| formula | symmetry | case | method | theoretical band gap [eV] |
|---|---|---|---|---|
| tetragonal CaAuCuGe2 (1 0 0) | No. 119 | slab thickness = 8.5 Å | HSE03 | 0.00 |
| rhombohedral Rb3K2CuP2 | No. 166 | - | WC | 0.97 |